Calculated properties

| Compound | Case | Method | Remark | Share of the assigned vibration in the band [%] |
|---|---|---|---|---|
| (101) facet of SiO₂ (α-cristobalite) terminated by NH₂ at an areal density of 4.9 nm⁻² | band of the scissor of CH2 bonded to C and N (mixed with the antisymmetric deformation of CH3 bonded to N; antisymmetric deformation of CH3 bonded to C; 2 modes per cell) at the reacting site after the step N-H* + Hf(NEtMe)4 → N-Hf(NEtMe)3* + HNEtMe, 1.6 nm² cell | r2SCAN+rVV10 | one of several forms of this termination; the product may have lower forms | 57 |